DFT results

We ran RPBE//rev-vdW-DF2 on the reaction CH₂CHCH₂* → CH₂CCH₂* + H* on Si-terminated NiSi₂(111) precovered with 5.2 CH₃ per nm² (cell cross-section 1.15 nm^2) (remark: not checked against measurements) and found that its reaction energy (each species adsorbed separately) is 0.53 eV.

When substitutional Pd on the Ga site (Pd_Ga) in GaP (total magnetization (μB): 3 for q = 0, 2 for q = -1) is calculated with HISS (remark: the spin is unsure; this method missed its lab check), the transition level above valence band (0/-1) is 0.91 eV and the transition level below conduction band (0/-1) is 1.63 eV.

When an ordered monolayer of the phosphonic acid C6H7O3P (R-PO(OH)2 → RPO3* + H2, R = phenyl) on clean Ag(111) (grafting density 4.63 molecules/nm², 2 per simulation cell) is calculated with optB88-vdW on rev-vdW-DF2 geometries (remark: not checked against measurements), the reaction energy per molecule (from the uncoated surface and the gas, negative if favourable) is -0.28 eV.

We ran r²SCAN+rVV10 on Hf₀.₅Zr₀.₅O₂ in space group Pca2₁ (No. 29) ((101) film with ε_xx = ε_yy = +1% in the film plane, one Hf₁₆Zr₁₆O₆₄ SQS supercell, all polar units switched together via the tetragonal phase) (remark: this method missed its lab check; real films switch at far lower fields) and found that its intrinsic coercive field from the path's steepest slope (forward) is 13.8 MV/cm and its intrinsic coercive field from the path's steepest slope (backward) is 13.8 MV/cm.

We ran PBEsol on HSE06 geometries on the Sn-vacancy pair (Sn_Ga–Va_N) in GaN (charge +1, spin 1/2, about C1 symmetry, nucleus: Ga with 4 N at 1.93 to 1.95 Å, 3.13 Å from the atom with the most spin) and found that its quadrupole coupling eQVzz/h of ⁶⁹Ga is -4.69 MHz and its net spin on the atom (in its Voronoi cell) is 0.008 electrons.

When the Si-O pair (Si_C–Oᵢ) in 4H-SiC (4H polytype, charge +1, spin 1/2, on the quasi-cubic site of C, about C1 symmetry, nucleus: C with 4 Si at 1.87 to 1.89 Å, 5.91 Å from the atom with the most spin) is calculated with HSE (remark: this charge is never the stable one), the principal ¹³C hyperfine value (smallest in size) is 13.8 MHz, the principal ¹³C hyperfine value (middle in size) is 13.8 MHz, the principal ¹³C hyperfine value (largest in size) is 21.3 MHz and the core-polarization part of the isotropic ¹³C hyperfine coupling is -2.22 MHz.

When the reaction Si-C + HCl → Si-Cl + H-C of one molecule with one Si-C bond in amorphous silicon oxycarbide with 9% C and no H (modelled as Si42C10O64) (at one 1.89 Å bond picked as typical, with the attacked Si bonded to 3 O and 1 C, and the leaving C to 4 Si at angles of 107°, 114° and 117° to the bond, at the transition state) is calculated with r²SCAN+rVV10 (remark: the glass is a bond-switching model), the Bader charge of the attacked Si is 3.14 e, the Bader charge of the leaving C is -2.25 e, the Bader charge of the molecule's Cl is -0.66 e and the Bader charge of the transferred H is 0.09 e.

When the Si-H pair (Si_Al–Hᵢ) in θ-Al₂O₃ (space group C2/m, #12) (C1 geometry, q = 0) is calculated with HSE06 at r²SCAN's lattice, the bond length Si-H (at the defect) is 1.504 Å.

We ran rev-vdW-DF2 with HSE06 band edges on Al on Sb's site in stibnite Sb2S3 (space group Pnma) (on the 4c site with 5 S neighbours at a mean 2.70 Å, with the pure elements as reservoirs) (remark: a lower state may be missing; not checked against measurements) and found that its formation energy with Fermi level in mid gap is -1.53 eV and its most stable charge with Fermi level in mid gap is 0.00 e.

When the elementary step HCHO* → HCO* + H* on Cl-covered Ir(111) with 7.8 preadsorbed Cl atoms per nm² (cell cross-section 1.03 nm^2) is calculated with RPBE//rev-vdW-DF2 (remark: the layer rearranges into a higher form than its reference, and a lower one may exist; the search may have missed a lower arrangement of the layer; the clean surface's value is doubtful), the energy of the transition state less that on the clean surface, both relative to the gas is 1.16 eV.

When the band of the O-H stretch of weakly hydrogen-bonded OH bonded to Si (the higher in wavenumber of 2 such; one mode per cell) at the reacting site after the step O-SiMe3* + MoO2Cl2 → O-MoO2Cl* + SiMe3Cl (earlier: SiMe3(NMe2) binds at O-H and loses NMe2 as HNMe2) on α-cristobalite SiO2(101) with 4.9 single silanols per nm² (1.6 nm² cell) is calculated with rev-vdW-DF2 (remark: the product may have lower forms), the mean length of the stretching bonds is 0.975 Å.

When the homogeneous gas reaction in which MoBr₄ oxidatively adds H₂O to afford MoH(OH)Br₄ is calculated with transition-state theory with Eckart tunneling on PBE0-D3(BJ)//ωB97X-D3(BJ) (remark: the same calculation in ωB97M-V missed its lab check on rates; a lower saddle may exist; needs a change of spin, so may be far slower; another path, which needs no crossing of spins, may set the rate; may be far slower at low pressure), the log10 of the rate constant in cm³ molecule⁻¹ s⁻¹ (100 °C, singlet path, high-pressure limit) is -41.9, the log10 of the rate constant in cm³ molecule⁻¹ s⁻¹ (200 °C, singlet path, high-pressure limit) is -35.8, the log10 of the rate constant in cm³ molecule⁻¹ s⁻¹ (300 °C, singlet path, high-pressure limit) is -31.8 and the log10 of the rate constant in cm³ molecule⁻¹ s⁻¹ (400 °C, singlet path, high-pressure limit) is -29.0.

When the reaction P-O + CH3OH → P-OCH3 + H-O of one molecule with one P-O bond in BPSG oxide with atomic ratios B/Si = 3/14 and P/Si = 2/14 (simulation cell Si₂₈B₆P₄O₇₅) (one typical site, d(P–O) = 1.57 Å, ∠P–O–Si = 123°, attacked P coordination 4 O, leaving O coordination 1 P + 1 Si) is calculated with rev-vdW-DF2 on r²SCAN+rVV10 geometries (remark: not checked against measurements; the glass is a bond-switching model), the energy of the molecule beside the bond before it reacts (relative to the free gas and the empty glass) is -0.52 eV.

When a Pca21 Hf₀.₅Zr₀.₅O₂(001) capacitor with SrO-terminated SrVO₃(001) electrodes under short-circuit boundary conditions (8 cation planes thick, ordered alloy, cubic perovskite SrVO3 strained to fit the film, abrupt single-domain model, polarization counted from cubic fluorite) is calculated with PBEsol on r²SCAN+rVV10 geometries (remark: not checked against measurements; the electrode is strained by up to 6.8%; sensitive to spin), the out-of-plane electric field in the film (negative if it opposes the polarization) is 4.2 MV/cm.

We ran PBEsol on HSE06 geometries on W on Hf's site next to interstitial H in monoclinic HfO2 (space group P21/c) (charge 0, spin 1/2, about C1 symmetry, nucleus: Hf with 7 O at 2.04 to 2.26 Å, 3.34 Å from the atom with the most spin) (remark: hardly checked against measurements for such a metal; the isotropic part lacks core polarization) and found that its isotropic ¹⁷⁷Hf hyperfine coupling a is 11.2 MHz and its axial ¹⁷⁷Hf hyperfine coupling b (A∥ = a + 2b) is -0.39 MHz.

We ran optB88-vdW//rev-vdW-DF2 on Al(CH3)2Cl adsorbed on Al-terminated θ-CuAl2(001) precovered with 2.2 hfac per nm² (1.83 nm² cell, hfac: hexafluoroacetylacetonate) (remark: the same calculation in rev-vdW-DF2 missed its lab check on clean surfaces; the layer rearranges into a lower form than its reference; the layer has a lower arrangement that the search missed; the search may have missed a lower arrangement of the layer) and found that its adsorption energy (negative if bound) is -1.11 eV.

When HN(CH₃)₂ adsorbed on the Pt(111) surface is calculated with detailed balance with unit sticking on optB88-vdW//rev-vdW-DF2 (remark: the same calculation in rev-vdW-DF2 missed its lab check on binding energies), the log10 of the desorption rate constant in s⁻¹ (200 °C) is 1.9, the log10 of the desorption rate constant in s⁻¹ (300 °C) is 4.5 and the log10 of the desorption rate constant in s⁻¹ (400 °C) is 6.3.

When Bi dissolved in Hf (space group P6₃/mmc, #194) is calculated with PBEsol on r²SCAN geometries (remark: the same calculation in r2SCAN missed its lab check on differences between solutes), the equilibrium activation energy of diffusion by vacancies, from its most stable site is 2.90 eV.

We ran B2GP-PLYP-D3(BJ)//ωB97X-D3(BJ) on the gas-phase dissociative ionization e⁻ + RuH(hfac)(CO)2 → RuH(hfac)(CO) + CO⁺ + 2 e⁻ (hfac: hexafluoroacetylacetonato) (remark: not checked against measurements) and found that its thermochemical threshold energy at 0 K is 16.63 eV.

We ran vdW-DF2 on MoF₆ on the bare palladium (111) surface (not dissociated, surface concentration 0.95E14 cm-2) (remark: the same calculation in r2SCAN+rVV10 missed its lab check) and found that its adsorption energy (negative if bound) is -0.84 eV.

When an O atom (in CHO2; bonded to C, and to Zn of the surface) of reacted HCOOH (split into CHO2 (on Zn) and H (on O)) on hydroxylated ZnO(101̄0) surface of wurtzite with 3.0 terminal OH, 3.0 bridging OH and 3.0 H₂O molecules per nm² (surface coverage 0.75 nm⁻²) is calculated with r²SCAN ΔSCF on r²SCAN+rVV10 geometries (remark: other products may be lower), the core-level O 1s binding energy (from the vacuum level of the adsorbate-free surface, calibrated to one measured line) is 536.54 eV, the core-level O 1s binding-energy shift (relative to the substrate's own line) is 1.59 eV, the initial-state part of the O 1s shift (relative to the substrate's own line) is 0.23 eV and the final-state (screening) part of the O 1s shift (relative to the substrate's own line) is 1.36 eV.

We ran r²SCAN+rVV10 on initially bare NbN(100) in which 5.2 N per nm² have been substituted by O (0.78 nm^2 surface supercell) (remark: the slab may be too thin) and found that its number of broken back bonds in the cell is 0.

When an ordered monolayer of the phosphonic acid C12H11O3P (R-PO(OH)2 → RPO3H* + ½ H2, R = biphenyl-4-yl) on clean Co(0001) (grafting density 4.76 molecules/nm², 2 per simulation cell) is calculated with r²SCAN+rVV10 on rev-vdW-DF2 geometries (remark: this kind of calculation missed its lab check; such changes were mostly too negative), the change in work function on coating is -2.65 eV.

When a layer of atomic N on the Si-terminated MnP-type RhSi(011) surface (b < a < c convention, N loading 10.1 atoms/nm²) is calculated with rev-vdW-DF2 (remark: this method missed its lab check on pure metals; metastable, as a structure with a displaced host atom lies over 1 eV lower), the mean adsorption energy per N atom (N taken from gaseous NH3 minus 3/2 H2, negative if exothermic) is 1.34 eV.